Relaxed structures from a DFT study of these cases:
- an N vacancy with added H near the interface of Si3N4 on Si(001)
- an N vacancy near the interface of Si3N4 on Si(001)

They can include metastable forms and reference structures, such as a clean host or a free molecule. Learned potentials proposed many of the starting structures, and made any amorphous part.

A periodic cell (H19N71Si163), relaxed in r2SCAN:
253
Lattice="11.5491 0 0 0 11.5491 0 0.5542 0.4135 28.1478" pbc="T T T"
N 6.861 3.547 0.033
Si 6.569 8.964 0.021
N 11.392 5.051 0.104
N 6.541 10.654 0.077
H 0.107 6.01 0.299
N 4.043 3.946 0.485
N 4.151 0.195 0.556
Si 9.694 0.484 0.757
Si 9.919 4.572 0.992
Si 9.729 8.499 0.954
Si 2.481 3.474 1.156
Si 5.647 3.808 1.226
Si 2.543 11.522 1.23
Si 2.817 7.735 1.319
Si 5.646 11.415 1.389
Si 5.216 7.843 1.528
Si 9.958 2.376 2.21
Si 2.125 5.677 2.346
Si 9.768 6.415 2.374
Si 5.886 5.823 2.509
Si 9.635 10.231 2.468
Si 5.987 1.915 2.572
Si 2.16 9.644 2.571
Si 2.266 1.808 2.703
Si 5.724 9.685 2.914
Si 8.029 2.167 3.722
Si 0.181 6.067 3.7
Si 0.194 2.15 3.781
Si 7.872 6.068 3.772
Si 0.097 9.893 3.763
Si 3.965 5.785 3.888
Si 7.829 9.859 3.942
Si 4.142 1.935 4.055
Si 3.844 9.744 4.207
Si 0.174 4.114 5.104
Si 7.922 4.088 5.111
Si 0.16 7.936 5.142
Si 0.159 0.23 5.194
Si 7.888 0.276 5.224
Si 7.848 7.901 5.242
Si 4.04 3.936 5.298
Si 3.944 7.714 5.317
Si 3.999 0.126 5.492
Si 9.819 4.065 6.513
Si 9.802 0.184 6.6
Si 2.054 4.037 6.56
Si 6.013 4.04 6.558
Si 5.923 7.849 6.6
Si 2.014 7.856 6.614
Si 9.802 7.868 6.555
Si 2.006 0.206 6.689
Si 6.005 0.191 6.684
Si 9.801 2.157 7.914
Si 9.802 5.955 7.935
Si 2.029 2.159 7.986
Si 5.968 2.154 7.977
Si 2.043 5.938 7.96
Si 5.957 5.939 7.958
Si 2.054 9.774 7.981
Si 5.959 9.764 7.979
Si 9.794 9.775 7.955
Si 3.999 2.16 9.295
Si 7.899 2.156 9.315
Si 11.674 2.155 9.349
Si 11.697 5.936 9.34
Si 3.998 5.961 9.288
Si 7.876 5.954 9.312
Si 7.872 9.745 9.343
Si 4.006 9.78 9.312
Si 11.7 9.751 9.359
Si 4.002 0.193 10.6
Si 7.876 0.191 10.604
Si 11.695 0.182 10.632
Si 3.988 4.074 10.685
Si 7.869 4.071 10.714
Si 11.698 4.062 10.746
Si 4 7.85 10.704
Si 7.858 7.823 10.742
Si 11.707 7.82 10.752
Si 5.937 0.228 11.926
Si 2.085 0.212 11.96
Si 5.907 4.087 12.046
Si 9.776 11.679 11.976
Si 2.095 4.079 12.096
Si 9.778 4.071 12.099
Si 2.101 7.831 12.124
Si 5.906 7.831 12.106
Si 9.775 7.787 12.118
Si 5.867 2.129 13.319
Si 9.771 2.062 13.285
Si 2.061 9.86 13.327
Si 5.97 9.874 13.281
Si 2.116 2.107 13.361
Si 9.777 9.764 13.362
Si 2.119 5.927 13.602
Si 5.87 5.912 13.566
Si 9.779 5.916 13.602
Si 7.821 2.011 14.564
Si 11.694 2.036 14.605
Si 4.036 10.02 14.567
Si 7.849 9.742 14.697
Si 11.696 9.792 14.711
Si 4.004 2.196 14.786
Si 7.792 5.836 14.941
Si 11.74 5.927 14.989
Si 4.008 5.917 15.108
Si 4.132 8.208 15.955
Si 7.83 11.71 15.97
Si 11.625 11.734 16.027
Si 4.011 0.281 16.114
Si 7.802 3.731 16.118
Si 11.653 3.801 16.116
Si 7.779 7.862 16.162
Si 11.846 7.988 16.232
Si 3.949 3.802 16.572
H 9.62 9.801 17.137
Si 9.677 0.672 17.319
Si 9.732 3.139 17.312
Si 9.76 8.313 17.306
Si 1.993 0.259 17.377
Si 2.38 8.68 17.373
Si 5.994 11.669 17.426
Si 5.903 8.489 17.472
Si 6.09 3.176 17.681
Si 1.759 3.336 17.729
N 6.038 10.088 18.203
N 2.15 10.261 18.223
N 6.2 1.524 18.498
N 1.617 1.659 18.47
N 2.775 7.419 18.528
N 5.64 7.284 18.702
H 6.36 6.569 18.764
N 9.71 3.947 18.922
N 1.253 4.552 18.933
H 11.578 7.301 18.886
N 6.512 4.242 19.027
H 6.74 10.065 18.951
Si 4.167 6.762 19.386
N 11.207 9.908 19.448
Si 9.974 11.144 19.437
N 3.93 5.027 19.453
Si 1.357 7.41 19.516
Si 9.912 8.698 19.614
Si 8.116 4.026 19.725
Si 11.266 4.226 19.758
Si 1.332 10.2 19.776
Si 0.837 1.377 20.064
N 8.822 10.033 20.146
N 10.735 0.829 20.297
Si 6.311 1.605 20.281
Si 5.199 4.128 20.27
Si 2.369 4.942 20.276
H 10.128 1.608 20.532
N 1.728 8.791 20.532
N 7.67 2.621 20.711
N 0.507 2.93 20.661
N 4.884 2.462 20.786
N 1.667 6.397 20.799
N 1.755 11.594 20.788
H 4.075 9.663 20.902
N 9.376 7.714 20.967
N 8.338 5.039 21.124
H 6.217 8.389 21.126
N 4.155 7.154 21.153
N 10.925 5.045 21.269
N 6.492 11.784 21.333
Si 2.579 7.72 21.518
H 6.523 5.539 21.583
Si 8.421 9.127 21.589
H 7.447 0.369 21.672
N 5.69 4.968 21.699
Si 9.589 6.119 21.685
N 6.719 8.983 21.783
N 4.168 10.206 21.751
N 3.006 4.558 21.852
Si 8.249 3.577 22.04
Si 11.243 3.481 22.051
Si 2.945 11.389 22.133
Si 4.278 5.743 22.232
Si 5.824 10.405 22.209
Si 4.196 1.826 22.313
N 9.764 2.775 22.376
H 11.597 8.816 22.512
H 11.047 11.595 22.759
Si 2.538 3.29 22.897
N 11.332 7.999 23.05
N 2.444 8.086 23.103
N 0.837 3.084 23.22
N 9.006 9.53 23.218
N 9.315 6.406 23.425
N 2.218 10.865 23.746
N 8.2 0.941 23.821
N 5.231 1.932 23.804
N 7.982 3.795 23.751
Si 9.845 8.079 23.836
N 10.929 11.535 23.772
Si 9.107 2.404 23.915
N 4.234 5.985 23.946
Si 1.127 7.472 23.932
N 6.096 10.766 23.924
N 1.355 5.837 24.146
Si 9.252 11.081 24.149
H 4.465 7.885 24.25
Si 2.729 9.262 24.3
Si 6.514 0.856 24.37
N 3.036 3.62 24.485
Si 8.408 5.324 24.497
H 0.598 5.325 24.591
N 4.342 8.793 24.688
Si 0.868 11.554 24.712
Si 12.009 2.765 24.842
Si 2.829 5.295 24.817
N 7.062 6.3 24.893
Si 5.513 5.642 25.036
N 10.295 2.513 25.069
Si 4.428 2.818 25.104
Si 5.593 9.76 25.248
N 1.449 8.479 25.313
N 1.33 1.5 25.506
N 10.128 8.407 25.554
N 5.247 4.145 25.81
N 8.832 10.851 25.828
N 11.954 4.093 25.921
N 9.129 4.884 26.026
N 6.558 1 26.121
N 11.931 10.743 26.099
Si 11.695 9.07 26.24
Si 10.316 3.717 26.262
N 7.008 8.849 26.267
Si 8.846 9.242 26.343
N 3.92 1.761 26.361
Si 6.796 7.085 26.446
N 4.748 10.591 26.453
N 2.819 5.41 26.554
N 5.223 6.526 26.588
Si 2.301 1.739 26.95
H 4.041 10.035 26.916
Si 7.989 0.404 26.981
Si 5.032 0.63 26.979
Si 4.455 5.085 27.098
Si 1.418 4.603 27.181
H 10.276 3.257 27.646
Si 8.594 5.092 27.691
N 7.821 6.602 27.692
Si 11.992 11.111 27.783
N 9.005 1.35 27.867
N 2.055 3.205 27.947
H 2.983 8.332 28.038
N 11.607 9.293 28.002
N 2.023 11.906 27.996
H 7.75 2.991 28.113
H 8.42 7.329 28.071
N 8.855 9.03 28.054

A periodic cell (H19N71Si163), relaxed in r2SCAN:
253
Lattice="11.5491 0 0 0 11.5491 0 0.5542 0.4135 28.1478" pbc="T T T"
N 6.868 3.52 0.027
Si 6.565 8.939 0.036
N 11.402 5.024 0.085
N 6.55 10.628 0.104
H 0.1 5.992 0.253
N 4.042 3.919 0.476
N 4.155 0.187 0.574
Si 9.703 0.454 0.771
Si 9.932 4.544 0.978
Si 9.719 8.466 0.97
Si 2.481 3.45 1.151
Si 5.649 3.786 1.215
Si 2.546 11.504 1.241
Si 2.819 7.717 1.326
Si 5.649 11.397 1.405
Si 5.216 7.823 1.542
Si 9.97 2.356 2.208
Si 2.128 5.658 2.343
Si 9.771 6.382 2.37
Si 5.889 5.799 2.507
Si 9.633 10.206 2.477
Si 5.995 1.902 2.574
Si 2.164 9.626 2.58
Si 2.27 1.793 2.708
Si 5.725 9.666 2.927
Si 8.039 2.156 3.721
Si 0.185 6.052 3.698
Si 0.201 2.139 3.785
Si 7.876 6.048 3.77
Si 0.099 9.88 3.767
Si 3.969 5.768 3.886
Si 7.831 9.845 3.952
Si 4.15 1.925 4.055
Si 3.846 9.731 4.217
Si 0.182 4.104 5.106
Si 7.93 4.075 5.113
Si 0.167 7.923 5.141
Si 0.166 0.219 5.195
Si 7.895 0.267 5.226
Si 7.856 7.884 5.241
Si 4.049 3.924 5.3
Si 3.952 7.698 5.318
Si 4.007 0.118 5.494
Si 9.828 4.059 6.514
Si 9.81 0.179 6.602
Si 2.063 4.031 6.561
Si 6.021 4.033 6.559
Si 2.022 7.847 6.612
Si 5.932 7.84 6.6
Si 9.811 7.859 6.554
Si 2.014 0.201 6.689
Si 6.014 0.187 6.686
Si 9.812 2.153 7.915
Si 9.813 5.95 7.935
Si 2.04 2.155 7.985
Si 5.978 2.15 7.98
Si 2.054 5.933 7.959
Si 5.969 5.934 7.96
Si 2.067 9.767 7.976
Si 5.971 9.758 7.977
Si 9.805 9.769 7.952
Si 4.009 2.161 9.295
Si 7.91 2.157 9.316
Si 11.686 2.156 9.348
Si 11.711 5.936 9.338
Si 4.009 5.962 9.287
Si 7.889 5.955 9.312
Si 7.884 9.745 9.342
Si 4.018 9.78 9.309
Si 11.715 9.749 9.354
Si 4.015 0.193 10.596
Si 7.891 0.192 10.602
Si 11.713 0.182 10.625
Si 4.001 4.077 10.683
Si 7.883 4.074 10.714
Si 11.715 4.066 10.742
Si 7.874 7.826 10.742
Si 11.724 7.821 10.749
Si 4.014 7.852 10.702
Si 5.95 0.232 11.921
Si 2.099 0.218 11.957
Si 5.92 4.095 12.043
Si 9.797 11.682 11.967
Si 2.11 4.089 12.096
Si 9.797 4.081 12.094
Si 2.116 7.839 12.123
Si 5.92 7.838 12.102
Si 9.795 7.794 12.115
Si 5.885 2.136 13.311
Si 9.802 2.069 13.27
Si 2.075 9.869 13.326
Si 5.985 9.881 13.278
Si 2.137 2.116 13.356
Si 9.8 9.773 13.359
Si 2.135 5.938 13.603
Si 5.885 5.922 13.563
Si 9.801 5.926 13.599
Si 7.852 2.018 14.535
Si 11.719 2.051 14.602
Si 4.05 10.033 14.562
Si 7.869 9.748 14.685
Si 11.715 9.806 14.716
Si 4.024 2.21 14.782
Si 7.811 5.85 14.931
Si 11.759 5.945 14.994
Si 4.025 5.939 15.11
Si 7.862 11.724 15.943
Si 4.131 8.232 15.963
Si 11.652 11.755 16.028
Si 4.031 0.296 16.109
Si 7.849 3.737 16.084
Si 11.682 3.816 16.116
Si 7.793 7.873 16.156
Si 11.855 8.007 16.242
Si 3.977 3.821 16.566
H 9.626 9.815 17.133
Si 9.699 0.688 17.306
Si 9.763 3.151 17.309
Si 9.766 8.328 17.311
Si 2.019 0.285 17.387
Si 2.377 8.72 17.385
Si 6.032 11.692 17.397
Si 5.918 8.525 17.455
Si 6.149 3.19 17.642
Si 1.786 3.367 17.737
N 6.074 10.122 18.182
N 2.158 10.296 18.241
N 6.249 1.529 18.485
N 1.677 1.686 18.493
N 2.772 7.499 18.562
N 5.654 7.363 18.719
H 6.377 6.653 18.793
N 9.733 3.958 18.919
N 6.587 4.323 18.941
N 1.28 4.584 18.939
H 11.592 7.321 18.926
H 6.798 10.087 18.909
N 3.945 5.126 19.391
Si 4.173 6.853 19.395
N 11.21 9.918 19.439
Si 9.988 11.166 19.421
Si 1.363 7.457 19.572
Si 9.901 8.722 19.62
Si 8.144 4.054 19.708
Si 11.289 4.249 19.763
Si 1.327 10.225 19.792
H 4.079 2.265 19.896
Si 0.847 1.392 20.075
Si 5.261 4.287 20.128
N 8.824 10.08 20.133
N 10.747 0.846 20.28
Si 6.292 1.616 20.278
Si 2.399 4.999 20.27
N 4.812 2.613 20.519
H 10.144 1.614 20.554
N 0.508 2.946 20.642
N 1.712 8.833 20.584
N 7.611 2.658 20.705
N 1.718 6.442 20.831
H 4.077 9.89 20.825
N 1.754 11.61 20.811
N 9.345 7.748 20.971
H 6.214 8.609 20.995
N 8.358 5.045 21.115
N 4.194 7.16 21.169
N 10.942 5.062 21.275
N 5.824 0.513 21.493
N 5.71 4.963 21.639
H 6.55 5.534 21.596
Si 2.653 7.803 21.552
Si 8.407 9.201 21.588
Si 9.597 6.14 21.685
N 6.693 9.178 21.692
N 3.034 4.522 21.809
N 4.036 10.022 21.836
Si 8.255 3.582 22.029
Si 11.267 3.477 22.051
Si 4.288 5.716 22.208
Si 5.705 10.481 22.245
Si 2.881 11.304 22.213
Si 4.369 1.571 22.317
N 9.769 2.768 22.343
H 11.614 8.783 22.518
Si 2.632 3.184 22.814
H 11.046 11.553 22.784
N 11.322 7.972 23.053
N 0.888 3.018 23.179
N 2.44 8.031 23.153
N 8.99 9.523 23.227
N 9.304 6.403 23.421
N 7.991 3.784 23.735
N 8.204 0.922 23.837
N 5.268 1.9 23.837
Si 9.834 8.071 23.836
N 2.163 10.786 23.801
N 10.916 11.503 23.795
Si 9.114 2.382 23.887
N 4.249 5.934 23.923
Si 1.107 7.407 23.935
N 6.056 10.748 23.963
N 1.35 5.772 24.114
Si 9.24 11.066 24.164
H 4.455 7.863 24.282
Si 6.537 0.827 24.401
N 3.063 3.555 24.427
Si 2.694 9.194 24.362
Si 8.413 5.308 24.492
H 0.607 5.258 24.58
N 4.318 8.758 24.745
Si 0.842 11.513 24.746
Si 0.493 2.734 24.806
Si 2.832 5.226 24.767
N 7.062 6.276 24.894
N 10.317 2.502 25.023
Si 5.516 5.61 25.03
Si 4.436 2.782 25.101
N 1.411 8.397 25.346
Si 5.57 9.735 25.283
N 1.321 1.461 25.518
N 10.105 8.381 25.56
N 5.256 4.111 25.804
N 8.821 10.825 25.843
N 11.973 4.056 25.898
N 9.142 4.858 26.014
N 11.916 10.695 26.127
N 6.564 0.975 26.151
Si 10.333 3.687 26.231
N 6.995 8.822 26.285
Si 11.672 9.021 26.263
N 3.917 1.736 26.366
Si 6.79 7.056 26.45
Si 8.83 9.216 26.354
N 2.826 5.349 26.511
N 4.743 10.567 26.497
N 5.22 6.492 26.583
Si 5.032 0.614 26.996
Si 2.297 1.706 26.955
H 4.041 10.018 26.974
Si 7.992 11.927 27.004
Si 4.455 5.046 27.082
Si 1.426 4.569 27.162
H 10.285 3.223 27.615
Si 8.604 5.06 27.68
N 7.824 6.568 27.687
Si 11.994 11.069 27.807
N 9.019 1.323 27.879
N 2.05 3.176 27.95
H 2.99 8.318 28.044
N 11.602 9.248 28.026
N 2.025 11.874 28.007
H 7.755 2.963 28.114
H 8.416 7.297 28.072
N 8.848 8.999 28.065

A periodic cell (H19N71Si163), relaxed in r2SCAN:
253
Lattice="11.5491 0 0 0 11.5491 0 0.5542 0.4135 28.1478" pbc="T T T"
N 6.872 3.521 0.029
Si 6.572 8.943 0.036
N 11.411 5.011 0.093
N 6.557 10.634 0.105
H 0.12 5.974 0.275
N 4.05 3.934 0.478
N 4.163 0.21 0.568
Si 9.718 0.455 0.777
Si 9.934 4.542 0.979
Si 9.729 8.469 0.962
Si 2.49 3.452 1.149
Si 5.657 3.794 1.22
Si 2.552 11.51 1.236
Si 2.82 7.72 1.323
Si 5.655 11.408 1.407
Si 5.217 7.828 1.538
Si 9.971 2.358 2.214
Si 2.131 5.66 2.343
Si 9.775 6.385 2.366
Si 5.894 5.807 2.509
Si 9.64 10.205 2.474
Si 5.997 1.91 2.578
Si 2.169 9.631 2.575
Si 2.271 1.796 2.705
Si 5.725 9.672 2.923
Si 8.04 2.158 3.725
Si 0.187 6.053 3.697
Si 0.203 2.142 3.787
Si 7.881 6.052 3.769
Si 0.104 9.882 3.765
Si 3.972 5.771 3.886
Si 7.833 9.848 3.947
Si 4.149 1.927 4.056
Si 3.848 9.732 4.216
Si 0.182 4.106 5.107
Si 7.931 4.079 5.114
Si 0.167 7.925 5.14
Si 0.166 0.22 5.196
Si 7.895 0.267 5.226
Si 7.856 7.888 5.24
Si 4.047 3.926 5.3
Si 3.951 7.7 5.318
Si 4.006 0.119 5.494
Si 9.828 4.06 6.515
Si 9.809 0.179 6.602
Si 2.062 4.032 6.562
Si 6.02 4.033 6.559
Si 2.021 7.847 6.613
Si 5.932 7.84 6.599
Si 9.81 7.861 6.554
Si 2.013 0.201 6.69
Si 6.013 0.186 6.685
Si 9.809 2.153 7.915
Si 9.81 5.951 7.936
Si 5.975 2.149 7.979
Si 2.037 2.155 7.986
Si 2.051 5.933 7.961
Si 5.966 5.934 7.959
Si 2.063 9.767 7.979
Si 5.968 9.757 7.977
Si 9.803 9.769 7.954
Si 4.006 2.159 9.295
Si 7.907 2.155 9.316
Si 11.682 2.154 9.349
Si 11.706 5.934 9.34
Si 4.006 5.96 9.287
Si 7.884 5.953 9.312
Si 7.88 9.743 9.342
Si 4.014 9.778 9.31
Si 11.71 9.748 9.357
Si 4.01 0.191 10.598
Si 7.885 0.19 10.602
Si 11.706 0.181 10.628
Si 3.995 4.074 10.684
Si 7.876 4.072 10.714
Si 11.708 4.063 10.745
Si 4.009 7.849 10.703
Si 7.866 7.823 10.741
Si 11.718 7.819 10.751
Si 5.944 0.23 11.923
Si 2.094 0.215 11.958
Si 5.913 4.091 12.045
Si 9.789 11.682 11.971
Si 2.104 4.084 12.097
Si 9.788 4.076 12.095
Si 2.11 7.835 12.124
Si 5.913 7.834 12.104
Si 9.786 7.789 12.114
Si 5.875 2.133 13.316
Si 9.787 2.067 13.277
Si 2.068 9.864 13.326
Si 5.976 9.878 13.278
Si 2.129 2.111 13.358
Si 9.789 9.768 13.356
Si 2.129 5.933 13.604
Si 5.876 5.918 13.565
Si 9.79 5.921 13.6
Si 7.836 2.018 14.549
Si 11.708 2.046 14.602
Si 4.042 10.031 14.565
Si 7.86 9.746 14.685
Si 11.703 9.798 14.711
Si 4.014 2.205 14.787
Si 7.801 5.842 14.934
Si 11.75 5.937 14.991
Si 4.017 5.927 15.113
Si 4.129 8.224 15.957
Si 7.842 11.717 15.951
Si 11.634 11.745 16.021
Si 4.019 0.291 16.116
Si 7.823 3.735 16.103
Si 11.676 3.811 16.114
Si 7.784 7.869 16.151
Si 11.847 7.998 16.238
Si 3.969 3.811 16.576
H 9.618 9.809 17.13
Si 9.684 0.686 17.304
Si 9.752 3.152 17.303
Si 9.757 8.322 17.308
Si 1.998 0.276 17.378
Si 2.375 8.706 17.378
Si 6.015 11.687 17.415
Si 5.912 8.512 17.458
Si 6.122 3.178 17.671
Si 1.78 3.352 17.736
N 6.053 10.108 18.191
N 2.139 10.282 18.229
N 6.248 1.526 18.487
N 1.626 1.673 18.468
N 2.776 7.477 18.55
H 6.358 6.595 18.746
N 5.655 7.329 18.703
N 9.729 3.962 18.91
N 1.277 4.577 18.935
H 11.587 7.306 18.907
H 6.76 10.075 18.935
N 6.55 4.285 18.987
N 3.948 5.099 19.421
Si 4.177 6.822 19.388
N 11.187 9.917 19.441
Si 9.967 11.168 19.425
Si 1.36 7.436 19.548
Si 9.883 8.721 19.616
Si 8.132 4.037 19.703
Si 11.284 4.248 19.753
Si 1.308 10.213 19.776
Si 0.835 1.39 20.058
N 8.806 10.075 20.139
Si 5.22 4.205 20.206
N 10.73 0.851 20.28
Si 6.28 1.632 20.286
Si 2.4 4.982 20.27
H 10.122 1.631 20.505
N 4.857 2.583 20.64
N 0.511 2.945 20.64
N 1.699 8.819 20.561
N 7.676 2.622 20.694
N 1.713 6.431 20.817
H 4.085 9.872 20.827
N 1.726 11.597 20.795
N 9.338 7.745 20.975
N 8.361 5.039 21.108
H 6.179 8.539 21.1
N 4.191 7.175 21.16
N 10.944 5.065 21.268
N 5.897 0.483 21.488
Si 2.636 7.791 21.527
H 6.535 5.573 21.585
Si 8.395 9.192 21.589
N 5.713 4.984 21.683
Si 9.593 6.135 21.674
N 6.685 9.152 21.738
N 3.032 4.556 21.835
N 4.04 10.043 21.832
Si 11.286 3.491 22.046
Si 8.287 3.57 22.005
Si 4.328 1.644 22.061
Si 4.287 5.746 22.212
Si 5.71 10.494 22.23
Si 2.884 11.326 22.16
N 9.796 2.788 22.368
H 11.596 8.759 22.475
Si 2.636 3.196 22.807
H 11.057 11.562 22.768
N 11.317 7.967 23.044
N 2.435 8.043 23.129
N 0.896 3.039 23.186
N 8.992 9.522 23.231
N 9.299 6.392 23.418
H 5.978 2.827 23.482
N 7.966 3.761 23.723
N 8.23 0.915 23.835
N 5.392 2.038 23.804
Si 9.832 8.063 23.83
N 2.189 10.819 23.778
N 10.934 11.506 23.78
Si 9.131 2.382 23.889
N 4.237 5.962 23.936
Si 1.108 7.424 23.923
N 6.01 10.786 23.974
N 1.343 5.789 24.124
Si 9.269 11.055 24.159
H 4.449 7.87 24.27
Si 2.7 9.215 24.326
Si 6.596 0.795 24.419
N 3.074 3.571 24.427
Si 8.404 5.3 24.483
H 0.595 5.279 24.586
N 4.318 8.768 24.727
Si 0.86 11.521 24.729
Si 0.493 2.741 24.804
Si 2.825 5.247 24.769
N 7.06 6.274 24.898
N 10.321 2.495 25.036
Si 5.503 5.644 25.037
Si 4.418 2.824 25.144
N 1.42 8.423 25.322
Si 5.564 9.734 25.286
N 1.331 1.47 25.507
N 10.114 8.38 25.553
N 5.259 4.137 25.817
N 8.836 10.826 25.84
N 11.974 4.059 25.901
N 9.134 4.846 26.005
N 11.925 10.709 26.113
N 6.582 0.969 26.155
Si 10.335 3.686 26.236
Si 11.681 9.033 26.247
N 3.931 1.695 26.315
N 7.004 8.828 26.275
Si 8.839 9.215 26.348
N 2.826 5.366 26.515
Si 6.801 7.064 26.451
N 4.756 10.55 26.521
N 5.22 6.521 26.59
Si 2.305 1.698 26.939
Si 5.051 0.598 26.999
H 4.048 10.006 26.996
Si 8.016 11.923 27.012
Si 4.453 5.08 27.097
Si 1.433 4.566 27.162
H 10.289 3.226 27.621
Si 8.608 5.059 27.675
N 7.833 6.569 27.683
Si 12.002 11.074 27.796
N 9.034 1.325 27.882
N 2.084 3.17 27.927
H 2.99 8.319 28.041
N 11.607 9.257 28.011
N 2.041 11.873 27.993
H 7.762 2.965 28.124
H 8.42 7.296 28.08
N 8.854 9.002 28.06
